Computed values

ZnMoN2 (P-3m1)
functional: SevenNet-0 (machine-learned potential)
highest Γ-point phonon frequency of the simulation cell: 638.0 cm⁻¹
ΔE vs. P63/mmc order: 166.1 meV per atom

In2Ga3Al2Sb7 (R3m)
functional: PET-OMat-S (machine-learned potential)
cell volume per atom: 31.9 Å³/atom